First-principles data

ZrV4Mo [F-43m, cubic]; DFT (r2SCAN); electronic density of states near the Fermi level (within about 0.4 eV): 1.281 states/eV per atom
Ca6Ag16N [Im-3m, cubic], Ca-site Zr (Zr(Ca)), 1 in every 12 substituted; DFT (r2SCAN); unit-cell edge length a: 9.770 angstrom; average nearest-neighbor distance at the doped site: 1.969 angstrom; lattice volume change on a per-atom basis: -0.302 %
PuSi [Pnma]; DFT (PBEsol); electronic density of states near the Fermi level (within about 0.4 eV): 2.723 states/eV per atom; spin polarization ratio near the Fermi energy: 81.81 %; maximum local spin moment: 4.932 Bohr magnetons
Sc2Co3Al, (10-10) film, about 9 Å thick, orientation given in the ordered crystal's axes, with iridium in place of the outermost cobalt; GAM; electronic density of states near the Fermi level (within about 0.2 eV): 1.238 states/eV per atom; spin polarization ratio near the Fermi energy: -46.91 %; maximum local spin moment: 1.205 Bohr magnetons
Cr4AuGeC2 [P-6m2, hexagonal], Cr-site Co (Co(Cr)) (site 2 of 2), 1 in every 16 substituted; DFT (PBEsol); electronic density of states near the Fermi level (within about 0.4 eV): 0.984 states/eV per atom; spin polarization ratio near the Fermi energy: 1.80 %; total spin magnetic moment of the cell: 3.063 Bohr magnetons; maximum local spin moment: 0.815 Bohr magnetons
Sc6Ru5Ge [Immm]; optB88-vdW (remark: doubtful: it includes the strain energy of another functional's geometry); formation enthalpy: -0.70 eV atom⁻¹
(1 0 0)-oriented Au7CuAl2 surface [I4/mmm, tetragonal], t_film = 6.2 Å; DFT (r2SCAN); mean nearest-neighbor separation: 2.598 angstrom; geometric slab thickness excluding atomic radii: 4.316 angstrom; shortest interatomic distance d_min: 2.532 angstrom
RaAs2O6 [P-31m, trigonal], neutral As vacancy (V(As)), 27-atom simulation cell, with respect to the elemental phases; hybrid DFT (HSE06); formation energy: 12.34 eV
ZrIn3, (100) film, thickness ~11 Å, Al replacing the outermost In atoms; hybrid DFT (HSE06); calculated bandgap energy: 0.00 eV
1T-palladium diselenide, Pd-site Ni (Ni(Pd)), 1 in every 9 substituted; DFT (r2SCAN) (remark: doubtful: it includes the strain energy of another functional's geometry); substitution energy E_sub: 0.04 eV
Ga4N3P [R3m, rhombohedral]; DFT (r2SCAN); unit-cell edge length a: 3.335 angstrom; lattice constant c: 33.23 angstrom
ordered La4SbTe2Se0.5S0.5 [C2/m, monoclinic]; PET-MAD-S 1.6 (machine-learned potential); G_VRH: 28.74 GPa; E_Hill: 73.99 GPa; highest Γ-point phonon frequency of the simulation cell: 215.7 cm⁻¹; ΔE_mix vs. P2/m La4SbTe2Se and P2/m La4SbTe2S: 0.463 meV per atom; Poisson's ratio (Hill): 0.287; polycrystalline P-wave velocity: 3.901 km/s
BaP3 [C2/m, monoclinic], P-site Sn (Sn(P)) (3-fold site), 1 in every 24 substituted; DD-r²SCANH (remark: doubtful); total spin magnetic moment of the cell: 0.500 Bohr magnetons; maximum local spin moment: 0.074 Bohr magnetons
TaIr5 [Cmmm], (100) surface, 5.8 Å film; hybrid DFT (HSE06); electronic density of states near the Fermi level (within about 0.2 eV): 0.752 states/eV per atom
(0 0 1)-oriented Rh5NiIn6 surface [P2/m, monoclinic], t_film = 20.5 Å; HSEsol (remark: doubtful: it includes the strain energy of another functional's geometry); surface energy: 1.40 J/m^2
Ni2AgIn2 [P3m1]; DFT (PBEsol); formation enthalpy: -0.08 eV atom⁻¹
BaB2SiSe6 [P1, triclinic], neutral Se vacancy (V(Se)) (site 4 of 6), 30-atom simulation cell, with respect to the elemental phases; MS1 (remark: doubtful: it includes the strain energy of another functional's geometry); formation energy: 2.16 eV
Heusler NbRu2Al, Nb-site Mo (Mo(Nb)), 1 in every 8 substituted; DFT (r2SCAN); substitution energy E_sub: 1.52 eV
Ta5Nb2MoC8 [C2/m, monoclinic], Ta-site Ti (Ti(Ta)) (site 1 of 4), 1 in every 10 substituted; hybrid DFT (HSE06); electronic density of states near the Fermi level (within about 0.4 eV): 0.271 states/eV per atom
Pb2MgGeS4 [Pmm2]; hybrid DFT (HSE06); unit-cell edge length a: 3.911 angstrom; b lattice parameter: 5.729 angstrom; lattice constant c: 8.125 angstrom; theoretical density: 5.834 g cm⁻³; mean nearest-neighbor separation: 2.694 angstrom; mean interatomic distance between sulfur and its 6 nearest neighbouring atoms: 2.841 angstrom
Zr3HfTi2Pd6 [Cmmm]; hybrid DFT (HSE06); calculated bandgap energy: 0.00 eV
(0 0 1)-oriented ScPdGa surface [Pnma, orthorhombic], t_film = 11.2 Å; DFT (PBEsol); electronic density of states near the Fermi level (within about 0.2 eV): 0.792 states/eV per atom
(0 1 0)-oriented HgZn2S3 surface [Fdd2, orthorhombic], t_film = 17.6 Å; MACE-MPA-0+D3(BJ) (machine-learned potential); surface energy: 0.51 J/m^2
AgSCO3F3 [R-3, rhombohedral], sheet, layer count 2; PBEsol+D3(BJ); effective mass of electrons: 1.35 m_e